WNi4Al intermetallic (space group F-43m), on the lattice of WMn4Al by HSE06 hybrid DFT → theoretical band gap 0.00 eV
barium strontium zirconium oxide BaSrZr2O6 (space group Imm2), +2% uniaxial strain along [100], other dimensions held by PBE0@PBE → theoretical band gap 5.97 eV
Ti2MnF9 (space group P-3m1) by HSE12 → theoretical band gap 0.00 eV
MgTaCo2 (space group Fm-3m) by AM05 → theoretical band gap 0.00 eV
Hg2PbSe2Te (space group Immm), on the lattice of PbCd2Se2Te by HSE06 hybrid DFT → theoretical band gap 0.00 eV
cadmium scandium hafnium oxide CdSc2HfO6 (space group P-6m2) by HSEsol → theoretical band gap 0.00 eV
Fe2MnPd intermetallic (space group Fm-3m), at 15 GPa by MS-PBEl → theoretical band gap 0.00 eV
aluminum tantalum carbide Al2TaC2 (space group C2/m), C2/m order by HSE12s → theoretical band gap 0.00 eV
Fe7Pt2Ni5 (space group P4/mmm) by TASK → theoretical band gap 0.00 eV
ZnHgBe2TeSe3 (space group Cm), +1.6% biaxial strain in the (001) plane by HSE06 hybrid DFT → theoretical band gap 1.38 eV
Co2RuAl4 (space group R3m) by HSE06 hybrid DFT → theoretical band gap 0.00 eV
CrPt9Ag2 (space group P4/mmm) by HISS → theoretical band gap 0.00 eV
Sn3TaS2Se6 (space group P2/m) by rMGGAC → theoretical band gap 0.00 eV
Co3Pd (space group Pmmn), on the lattice of Co3Ni by r2SCAN meta-GGA → theoretical band gap 0.00 eV
Mo2WS2Se4 (space group Cm) by PBE0 → theoretical band gap 2.28 eV
CrRu2Rh6 intermetallic (space group C2/m), +2.4% biaxial strain in the (001) plane, other dimensions held by HSE06 hybrid DFT → theoretical band gap 0.00 eV
TlSbF6 (space group R-3m), started as C2/m by HSE06 hybrid DFT → theoretical band gap 5.97 eV
tin zinc telluride SnZnTe2 (space group P3m1) by HSE06+D3(BJ) → theoretical band gap 0.24 eV
ordered ZrSe0.5S0.5 (space group Ama2) by DFT (PBEsol) → theoretical band gap 0.00 eV
MnFe3Pd3Ni intermetallic (space group Pmm2), at 8 GPa by r2SCAN meta-GGA → theoretical band gap 0.00 eV
ordered Ge1.5Si1.5N4 (space group P-6) by WC → theoretical band gap 3.06 eV
Sn3S5Te (space group P3m1), on the lattice of Zr3S5Te by HSE06+D3(BJ) → theoretical band gap 0.00 eV
FeCo3 (space group I4/mmm) by r2SCAN meta-GGA → theoretical band gap 0.00 eV
tantalum platinum antimonide TaPt6Sb (space group P4/mmm) by HSE06 hybrid DFT → theoretical band gap 0.00 eV
C10H8Br2F2Sb2Pt (space group P-1) by HSE06+D3(BJ) → theoretical band gap 0.70 eV
Rb2SiSb2 (space group Ibam), -0.5% biaxial strain in the (010) plane by HSE06 hybrid DFT → theoretical band gap 1.17 eV
barium magnesium tantalum sulfide Ba3MgTa2S9 (space group P-3m1) by DFT-LDA → theoretical band gap 0.28 eV
TiV2S4Se2 (space group P3m1), on the lattice of V2CrS4Se2 by DFT-LDA → theoretical band gap 0.00 eV
ordered GeSe0.25Te0.75 (space group Cm), -3.6% biaxial strain in the (001) plane by HSE06 hybrid DFT → theoretical band gap 0.43 eV
HfV5 (space group Cmmm) by r2SCAN meta-GGA → theoretical band gap 0.00 eV
Zr3TiS4Se4 (space group P3m1), +1% uniaxial strain along [1-100], other dimensions held by HSE06+D3 → theoretical band gap 0.95 eV
thallium iron chloride TlFeCl6 (space group R-3) by HSE06 hybrid DFT → theoretical band gap 1.80 eV